Simulation summary

Q: What does MGGAC give for CaYPTe (space group R3m)?
A: The computed energy band gap is 1.14 eV.

Task: estimate the SG4 result for trigonal HfNbCSn (space group P-3m1, no. 164).
Answer: DOS within ~0.2 eV of EF 0.358 states/eV per atom

Q: What does SevenNet-l3i5 (machine-learned potential) give for cubic HfFeRhAl (space group F-43m, no. 216)?
A: The lowest optical phonon frequency at Γ (imaginary shown as negative) is 127.9 1/cm.

Task: estimate the MS-B86bl result for NiCu2 (space group P-3m1).
Answer: enthalpy of formation 0.02 eV per atom

Q: What does GGA-PBEsol give for the (110) face of tetragonal Cr3Ru (space group P4/mmm, no. 123) (6.0 Å thick) (remark: doubtful)?
A: The E_vac − EF is 5.02 eV.

Q: What does MACE-MPA-0 (machine-learned potential) give for orthorhombic RhPd3Au5 (space group Imm2, no. 44)?
A: The volume per atom is 16.7 A^3/atom.

Q: What does r²SCAN give for cubic In3Se4 (space group P-43m, no. 215)?
A: The bulk elastic modulus is 28 GPa.

Q: What does GGA-PBEsol give for the (010) face of monoclinic AgCdInSe3 (space group Cm, no. 8) (10.7 Å thick)?
A: The computed energy band gap is 0.89 eV.

Task: estimate the HSE result for Sr2Ba3CdPb2Te8 (space group C2/m).
Answer: computed energy band gap 0.87 eV

Task: estimate the r²SCAN result for the point defect Fe_Hf in 1T-HfTe2 (space group P-3m1, no. 164) (1 out of 9).
Answer: DOS within ~0.4 eV of EF 0.261 states/eV per atom, spin polarization P close to the Fermi level 9.84 %, total spin moment per cell 4.839 μ_B and highest spin moment of any atom 3.674 μ_B

Q: What does r²SCAN give for a neutral Fe-on-V antisite in V6FeIr (space group Pm-3) (32-atom cell) (remark: doubtful: the cells may be in different spin or electronic states, so their differences needn't come from the stated change)?
A: The total spin moment per cell is 2.773 μ_B.

Task: estimate the DFT-LDA result for a neutral C interstitial in TiNi2Si2 (space group I4/mmm) (25-atom cell, from the pure elements) (remark: doubtful: it includes the strain energy of another functional's geometry).
Answer: formation energy E_f 1.70 eV

In experiments on CdGeP2 (chalcopyrite, I-42d), the band gap is 1.72 eV (300 K, direct, undoped).
Q: What does r²SCAN give for the point defect Pb_Cd in chalcopyrite CdGeP2 (space group I-42d, no. 122) (1 out of 10)?
A: The computed widest DOS gap near the Fermi level EF is 0.500 eV and the computed HOMO-LUMO energy gap ΔEHL is 0.500 eV.

Q: What does r²SCAN give for monoclinic YS2 (space group P2_1/c, no. 14)?
A: The enthalpy of formation is -2.01 eV per atom.

Q: What does GGA-PBEsol give for RaPo (space group Fm-3m)?
A: The static εr is 13.5.

Task: estimate the GGA-PBEsol result for trigonal InSiO3 (space group P-31m, no. 162).
Answer: harmonic average of the effective mass of holes over crystal directions 0.531 m_e, GH 52.67 GPa, Hill-averaged Young's modulus 138.8 GPa, stiffness matrix element C11 277.3 GPa and stiffness matrix element C12 93.34 GPa